{"formula": "the gas-phase dissociative electron attachment e⁻ + AlMeBr2 → AlBr2 + CH3⁻", "xc": "B2GP-PLYP-D3(BJ)//ωB97X-D3(BJ)", "remark": "not checked against measurements", "thermochemical onset at 0 K [eV]": 3.46}
{"formula": "gas-phase dissociative electron attachment e⁻ + InMeI → InI + CH3⁻", "xc": "PBE0-D3(BJ)//ωB97X-D3(BJ)", "remark": "not checked against measurements", "thermochemical onset at 0 K [eV]": 0.76}
{"formula": "gas-phase DEA channel ReO(NH2) + e⁻ → ReO⁻ + NH2", "xc": "ωB97M-V//ωB97X-D3(BJ)", "remark": "not checked against measurements", "thermochemical onset at 0 K [eV]": 2.60}
{"formula": "the gas-phase dissociative electron attachment e⁻ + MgCl(OSiMe3) → Mg(OSiMe3)⁻ + Cl", "xc": "B2GP-PLYP-D3(BJ)//ωB97X-D3(BJ)", "remark": "not checked against measurements", "thermochemical onset at 0 K [eV]": 3.38}
{"formula": "gas-phase dissociative ionization e⁻ + InMe2Et → InMeEt + CH3⁺ + 2 e⁻", "xc": "ωB97M-V//ωB97X-D3(BJ)", "remark": "not checked against measurements", "thermochemical onset at 0 K [eV]": 12.45}
{"formula": "loss of Cl⁻ from GaCl2(NSi2H6) on gas-phase electron attachment to leave neutral GaCl(NSi2H6)", "xc": "PBE0-D3(BJ)//ωB97X-D3(BJ)", "remark": "not checked against measurements", "thermochemical onset at 0 K [eV]": 0.69}
{"formula": "gas-phase dissociative electron attachment e⁻ + C6HF5 → C6HF4 (SMILES Fc1[c]cc(F)c(F)c1F) + F⁻", "case": "parent molecule: pentafluorobenzene", "xc": "r²SCAN-D4//ωB97X-D3(BJ)", "remark": "not checked against measurements", "thermochemical onset at 0 K [eV]": 1.88}
{"formula": "gas-phase dissociative ionization e⁻ + nBu → C2H5⁺ + C2H4 + 2 e⁻", "case": "parent molecule: butyl radical", "xc": "PBE0-D3(BJ)//ωB97X-D3(BJ)", "remark": "not checked against measurements", "thermochemical onset at 0 K [eV]": 9.25}
{"formula": "gas-phase dissociative ionization e⁻ + GaMe2(SiCl3) → GaMe2⁺ + SiCl3 + 2 e⁻", "xc": "r²SCAN-D4//ωB97X-D3(BJ)", "remark": "not checked against measurements", "thermochemical onset at 0 K [eV]": 8.91}
{"formula": "TaH2⁺ + H + 2e⁻ channel in electron ionization of gaseous TaH3", "xc": "ωB97M-V//ωB97X-D3(BJ)", "remark": "not checked against measurements", "thermochemical onset at 0 K [eV]": 10.55}
{"formula": "gas-phase ion-pair formation e⁻ + SnCl3(NHMe) → SnCl2(NHMe)⁺ + Cl⁻ + e⁻", "xc": "r²SCAN-D4//ωB97X-D3(BJ)", "remark": "not checked against measurements", "thermochemical onset at 0 K [eV]": 7.83}
{"formula": "the gas-phase ion-pair formation e⁻ + IrO2I2 → IrO2I⁺ + I⁻ + e⁻", "xc": "PBE0-D3(BJ)//ωB97X-D3(BJ)", "remark": "not checked against measurements", "thermochemical onset at 0 K [eV]": 7.40}
{"formula": "gas-phase ion-pair formation e⁻ + ZnEtBr → ZnBr⁻ + C2H5⁺ + e⁻", "xc": "CCSD(T)//ωB97X-D3(BJ)", "remark": "not checked against measurements", "thermochemical onset at 0 K [eV]": 8.88}
{"formula": "electron attachment to an isolated Pd(PF3)2 molecule with dissociation into neutral Pd(PF3) and the PF3⁻ anion", "xc": "r²SCAN-D4//ωB97X-D3(BJ)", "remark": "not checked against measurements", "thermochemical onset at 0 K [eV]": 1.64}
{"formula": "gas-phase dissociative electron attachment e⁻ + SiF2(NEt2) → SiF(NEt2) + F⁻", "xc": "B2GP-PLYP-D3(BJ)//ωB97X-D3(BJ)", "remark": "not checked against measurements", "thermochemical onset at 0 K [eV]": 1.14}
{"formula": "gas-phase dissociative electron attachment e⁻ + BH2(NHtBu) → BH2⁻ + NHtBu", "xc": "PBE0-D3(BJ)//ωB97X-D3(BJ)", "remark": "not checked against measurements; a ground state's spin is unsure", "thermochemical onset at 0 K [eV]": 5.32}
{"formula": "CH2⁻ + H dissociation channel of electron attachment to an isolated CH3 molecule", "xc": "B2GP-PLYP-D3(BJ)//ωB97X-D3(BJ)", "remark": "not checked against measurements", "thermochemical onset at 0 K [eV]": 4.11}
{"formula": "gas-phase dissociative ionization e⁻ + SnH3(OSiMe3) → SnH3 + OSiMe3⁺ (rearranged) + 2 e⁻", "xc": "PBE0-D3(BJ)//ωB97X-D3(BJ)", "remark": "not checked against measurements", "thermochemical onset at 0 K [eV]": 9.91}
{"formula": "loss of F⁻ from TiF(OH) on gas-phase electron attachment to leave neutral Ti(OH)", "xc": "CCSD(T)//ωB97X-D3(BJ)", "remark": "not checked against measurements; a ground state's spin is unsure", "thermochemical onset at 0 K [eV]": 3.44}
{"formula": "loss of H⁻ on electron attachment to an isolated CHF=CH molecule to leave neutral CHFC", "case": "parent molecule: 2-fluorovinyl radical", "xc": "r²SCAN-D4//ωB97X-D3(BJ)", "remark": "not checked against measurements", "thermochemical onset at 0 K [eV]": 3.71}
{"formula": "the gas-phase dissociative ionization e⁻ + GaF3(OMe2) → GaF2(OMe2)⁺ + F + 2 e⁻", "xc": "B2GP-PLYP-D3(BJ)//ωB97X-D3(BJ)", "remark": "not checked against measurements", "thermochemical onset at 0 K [eV]": 12.57}
{"formula": "gas-phase dissociative ionization e⁻ + In(O)Me → InMe⁺ + O + 2 e⁻", "xc": "B2GP-PLYP-D3(BJ)//ωB97X-D3(BJ)", "remark": "not checked against measurements", "thermochemical onset at 0 K [eV]": 10.77}
{"formula": "gas-phase dissociative electron attachment e⁻ + SiH2(OSiMe3) → SiH(OSiMe3)⁻ + H", "xc": "CCSD(T)//ωB97X-D3(BJ)", "remark": "not checked against measurements", "thermochemical onset at 0 K [eV]": 1.87}
{"formula": "polar dissociation of an isolated SiH2(NH2) molecule to SiH2⁺ and NH2⁻ by electron impact", "xc": "CCSD(T)//ωB97X-D3(BJ)", "remark": "not checked against measurements", "thermochemical onset at 0 K [eV]": 11.79}